compound  symmetry  case  method  remark  result
Al<sub>3</sub>CuNi<sub>3</sub>  R3m, rhombohedral  -  PET-OMat-S (machine-learned potential)  -  formation energy -0.1 eV per atom
Ni<sub>6</sub>Rh<sub>3</sub>VTa<sub>2</sub>  C2/m, monoclinic  -  r2SCAN meta-GGA  -  mean distance from V to its 12 nearest neighbours 2.592 Å; mean distance from Ta to its 12 nearest neighbours 2.616 Å
CuYCaTe<sub>3</sub>  Cmcm, orthorhombic  Ba dopant on an Y site, 1-in-6 replacement  DFT (PBEsol)  -  theoretical widest gap near the Fermi level 0.515 eV; theoretical gap between filled and empty levels 0.000 eV
Ni<sub>2</sub>ZrSi<sub>2</sub>  I4/mmm, tetragonal  Cu dopant on a Ni site, 1-in-10 replacement  DFT (PBEsol)  -  substitution energy 0.7 eV
Nb6MoRu  I4/mmm  -  DFT (PBEsol)  -  theoretical band gap 0.0 eV
RhMnZr<sub>2</sub>(110) slab  P4/mmm, tetragonal  thickness t = 6.8 Å  DFT (PBEsol)  -  spin polarisation near the Fermi level -46.30 %; largest spin moment on one atom 2.313 μB
Ag<sub>2</sub>Nb<sub>3</sub>(110) slab  I4/mmm, tetragonal  thickness t = 4.7 Å  HISS  doubtful: it includes the strain energy of another functional's geometry  surface energy 1.7 J/m²
Cu<sub>3</sub>SbSe<sub>4</sub>  P-43m, cubic  neutral Sb antisite on the Se site, 32-atom supercell, elemental reference states  PET-OMat-S (machine-learned potential)  -  formation energy 0.9 eV
Ga<sub>6</sub>NP<sub>5</sub>  C222, orthorhombic  neutral Cu in an interstitial position, 24-atom supercell, elemental reference states  DFT (PBEsol)  -  formation energy 1.7 eV
NiPt<sub>2</sub>Co<sub>3</sub>Fe<sub>6</sub>  P4mm, tetragonal  -  MS-B86bl  doubtful: it includes the strain energy of another functional's geometry  formation energy -0.2 eV per atom
Sn<sub>2</sub>Pd<sub>8</sub>Pt(001) slab  Immm, orthorhombic  thickness t = 11.8 Å  r2SCAN-L  -  density of states within about 0.2 eV of the Fermi level 0.576 states/eV per atom
Mo<sub>2</sub>W<sub>2</sub>Ta  R-3m, rhombohedral  -  EAM (force field)  -  volume 16 Å³ per atom
ScV2  I4/mmm  -  SevenNet-l3i5 (machine-learned potential)  without LO-TO splitting  highest zone-center phonon 235 cm⁻¹
Mn<sub>3</sub>GeC  R-3m, rhombohedral  -  r2SCAN meta-GGA  -  density of states within about 0.4 eV of the Fermi level 0.503 states/eV per atom; spin polarisation near the Fermi level -46.89 %; largest spin moment on one atom 3.344 μB
LaScPd2Ga2  -  (10-10) film, about 12 Å thick, with Al for the outermost Ga  DFT (PBEsol)  -  work function 4.4 eV
Cd2SiO4  Fddd  (001) surface, 11.8 Å film  HSE06 hybrid DFT  -  theoretical smallest direct gap 2.895 eV